First-principles data

Task: estimate the DFT (r2SCAN) result for SrMg2AuSi (No. 107).
Answer: shear modulus μ 34.1 GPa, E 85.7 GPa, transverse contraction ratio 0.26, mass density 5.23 g/cm^3, modulus of hydrostatic compression 58.7 GPa and universal anisotropy index A^U 0.10

Q: What does r2SCAN+rVV10 give for KAgPo (P4/nmm)?
A: The average K Bader charge is 0.76 e, the average Ag Bader charge is 0.04 e and the average Po Bader charge is -0.81 e.

Q: What does DFT (r2SCAN) give for La4Y15Sc (No. 123)?
A: The n(Sc 3d) per atom summed over filled states is 1.7 and the centre of gravity of the occupied Sc 3d states with respect to the Fermi energy is -0.71 eV.

Task: estimate the DFT (r2SCAN) result for TiRuRhGa (No. 216).
Answer: V/N 13.9 Å³ per atom